Computed values

Crystal & Space group & Theory & Transverse speed of sound in a polycrystal [km/s] & Elastic Debye temperature [K] \\
\hline
Tl$_3$Sb$_2$AsTe$_6$ & No. 12 & SevenNet-l3i5 (machine-learned potential) & 1.306 & 134.7 \\
Na$_3$LiH$_4$Se$_4$ & No. 3 & HSE06 & 1.186 & 138.9 \\
ordered Hf$_{0.25}$Ti$_{0.75}$C & No. 64 & PET-OMat-S (machine-learned potential) & 4.540 & 665.2 \\
BaSr$_2$Mg$_3$O$_6$ & No. 5 & SevenNet-0 (machine-learned potential) & 3.017 & 394.4 \\
Mg$_3$ScAlSiO$_8$ & No. 8 & MACE-MPA-0+D3(BJ) (machine-learned potential) & 4.439 & 676.9 \\
Y$_4$SnSiS$_2$ & No. 119 & PET-OMAD-S (machine-learned potential) & 2.936 & 338.6 \\
Zr$_3$Nb$_2$TaGe$_4$ & No. 10 & SevenNet-l3i5 (machine-learned potential) & 2.623 & 332.1 \\
Zn$_6$S$_2$Te$_3$Se & No. 1 & PET-MAD-S 1.6 (machine-learned potential) & 2.309 & 264.7 \\
Fe$_2$Co$_2$Ni$_3$Au$_5$ & No. 8 & MACE-MPA-0 (machine-learned potential) & 2.005 & 276.6 \\
Nb$_3$VAs$_4$Te$_4$ & No. 5 & PET-OMat-S (machine-learned potential) & 2.789 & 334.7 \\
ScHfRuCo & P4mm & r2SCAN & 2.870 & 375.9 \\
Sc$_2$Pd$_{12}$BiSb & No. 139 & MACE-MPA-0 (machine-learned potential) & 2.204 & 288.1 \\
Sr$_5$CaO$_6$ & No. 12 & PBEsol & 3.549 & 462.2 \\
PdNiSi2 & P21/m & PBEsol & 3.299 & 464.8 \\
CaInClBr2 & Cmcm & PBEsol & 1.618 & 173.7 \\
CaHOAt & C2/m & PBEsol & 1.367 & 164.5 \\
Ta$_2$WB$_6$ & No. 166 & r2SCAN & 3.859 & 612.1 \\
LaPdMnGe2 & I-4m2 & PBEsol & 2.550 & 319.2 \\
Sr$_2$Ca$_3$Bi$_2$O$_2$ & No. 115 & SevenNet-0 (machine-learned potential) & 1.931 & 214.6 \\
LiCu$_2$SbS$_4$ & No. 7 & PET-OMAD-S (machine-learned potential) & 2.199 & 272.6 \\
Mo2AsP & Pmc21 & MACE-MPA-0 (machine-learned potential) & 3.751 & 500.0 \\
Au4In4Te7Se & Cm & MACE-MPA-0+D3(BJ) (machine-learned potential) & 1.234 & 129.1 \\
Ta$_5$V$_4$Mo & No. 8 & MACE-MPA-0 (machine-learned potential) & 1.949 & 260.1 \\
Zn$_5$CdBe$_2$S$_4$Te$_4$ & No. 8 & PET-OMAD-S+D3(BJ) (machine-learned potential) & 2.314 & 275.3 \\
LaY$_2$Ga$_6$ & No. 166 & SevenNet-0 (machine-learned potential) & 1.789 & 214.0 \\
Sc$_3$MnNi$_2$ & No. 123 & PBEsol & 2.986 & 399.1 \\
CoPt$_4$Ni & No. 123 & r2SCAN & 2.360 & 326.9 \\
ordered NaSe$_{0.75}$S$_{0.25}$ & No. 156 & PBEsol & 2.035 & 234.6 \\
Ca$_3$Hf$_2$SnN$_6$ & No. 12 & SevenNet-0 (machine-learned potential) & 3.323 & 464.4 \\
FeCo4 & P-3m1 & PBEsol & 3.001 & 457.2 \\
Ti10PdPt & C2/m & PBEsol & 2.343 & 312.8 \\
Ba4TeSe3 & Im-3m & PBEsol & 1.861 & 195.4 \\